Simulation summary

AgTaS3 (Cmcm) was studied in DFT (PBE), where its calculated band gap equals 0.0 eV. Within PBE+D3, the (0001) surface of β-Ge3N4 (P63/m) (6.2 Å film) is found to have a conduction band minimum below the vacuum level of 5.1 eV. The (001) surface of rock-salt ZrN (Fm-3m) (6.8 Å film) was studied in DFT (PBEsol), where its surface energy equals 1.6 J/m2. Within DFT (PBEsol), a N atom occupying an O lattice site (next to 2 Sb) in TaSbO$_5$ (Pm) (1 out of 20) is found to have a total magnetic moment per cell of 1 μ_B and a largest local spin magnetic moment μ$_{spin}$ of 0.673 μ_B. Within PBE+D3(BJ), GaIn$_5$P$_6$ (Pm) is found to have a calculated max. energy gap near E$_F$ of 0.831 eV and a calculated HOMO-LUMO gap of 0.831 eV. Within DFT (PBEsol), a (1 0 0) slab of Cd$_2$MgS$_3$ (Pmn2$_1$) (4.1 Å thin film) is found to have a surface energy of 0.4 J/m2. Within PW91, SnCuAg$_2$ (Pmm2) is found to have a D(E) averaged from about 0.4 eV below to about 0.4 eV above E$_F$ of 0.270 states/eV per atom. Al3GaTeSe3 (Cm) was studied in PET-OMAD-S+D3(BJ) (machine-learned potential), where its formation energy from the elements equals -0.5 eV atom⁻¹. The (11-20) surface of Ce2NiSi3 (P-6m2) (8.1 Å film) was studied in DFT (PBEsol), where its D(E) averaged from about 0.2 eV below to about 0.2 eV above E$_F$ equals 1.526 states/eV per atom. A P atom occupying a S lattice site (next to 3 Cd and 1 Mg) in Cd$_2$MgS$_2$Se (Cm) (1 in every 8, with -2.4% equibiaxial strain parallel to (11$\bar{2}$0) in the ordered crystal's frame) was studied in PET-OMat-S (machine-learned potential), where its energy of substitution equals 2.3 eV. A neutral Cl monovacancy in antiperovskite Na$_3$OCl (40-atom simulation cell) was studied in r2SCAN meta-GGA, where its calculated max. energy gap near E$_F$ equals 1.974 eV and its calculated HOMO-LUMO gap equals 0.000 eV. Within DFT (PBEsol), a (11$\bar{2}$0) slab of Ga$_2$InAs$_3$ (P3m1) (8.2 Å thin film) is found to have an average nearest-neighbor distance of 2.479 angstrom, a slab thickness between the outermost nuclei of 7.077 angstrom and a closest atom–atom distance of 2.440 angstrom. Within optB88-vdW, a (1 0 0) slab of umangite (Cu$_3$Se$_2$) (12.8 Å thin film) is found to have a D(E) averaged from about 0.2 eV below to about 0.2 eV above E$_F$ of 0.716 states/eV per atom. Within r2SCAN meta-GGA, Cu$_2$Sb (dicopper antimonide) (P4/nmm) is found to have a D(E) averaged from about 0.4 eV below to about 0.4 eV above E$_F$ of 0.280 states/eV per atom. TaMoPt4Si6 (Pm) was studied in SCAN, where its D(E) averaged from about 0.4 eV below to about 0.4 eV above E$_F$ equals 0.217 states/eV per atom. P substituting for Sb (next to 1 Al and 3 Ga) in GaAl2Sb3 (P3m1) (1 in 12) was studied in r2SCAN meta-GGA, where its calculated max. energy gap near E$_F$ equals 0.521 eV and its calculated HOMO-LUMO gap equals 0.521 eV. a (010)-oriented Pb4SSeTe2 surface (C2/m, monoclinic) (film thickness 8.8 Å) was studied in r2SCAN meta-GGA (remark: doubtful: it includes the strain energy of another functional's geometry), where its surface energy equals 0.3 J/m2. The (10-10) surface of BaCu (P63/mmc) (3.9 Å film) was studied in DFT (PBE) (remark: doubtful), where its D(E) averaged from about 0.2 eV below to about 0.2 eV above E$_F$ equals 0.910 states/eV per atom. Within DFT (PBEsol), a Nb atom occupying a Hf lattice site (site 1 of 3) in Hf$_3$P$_2$ (Pnma) (1 out of 24) is found to have a cell length a of 10.06 angstrom, a b of 3.560 angstrom, a c-axis lattice parameter of 9.715 angstrom, an average distance from the dopant site to its 4 nearest neighbors of 2.640 angstrom and an atomic volume change ΔΩ/Ω$_0$ of -0.491 %. Within PBE+D3(BJ), an In atom occupying a Sn lattice site in SnZrS$_4$ (P3m1) (1 out of 4) is found to have an energy of substitution of 0.8 eV. A (0001) slab of Cu$_3$InO$_2$ (R$\bar{3}$m) (13.0 Å thin film) was studied in BLYP, where its conduction band minimum below the vacuum level equals 3.7 eV. Within DFT (PBEsol), a neutral Fe-on-N antisite in Fe3N (P6322) (24-atom cell) is found to have a D(E) averaged from about 0.4 eV below to about 0.4 eV above E$_F$ of 1.061 states/eV per atom, a spin polarization near the Fermi level of -14.58 %, a total magnetic moment per cell of 33.87 μ_B and a largest local spin magnetic moment μ$_{spin}$ of 2.029 μ_B. Within PW91, a neutral Al monovacancy in AlGaN$_2$ (P3m1) (36-atom simulation cell, with respect to the elemental phases) (remark: doubtful: it includes the strain energy of another functional's geometry) is found to have a ΔE$_f$ of 9.0 eV. Na$_3$PN$_2$O$_6$ (Imm2) was studied in HSE06 hybrid DFT, where its calculated band gap equals 4.1 eV.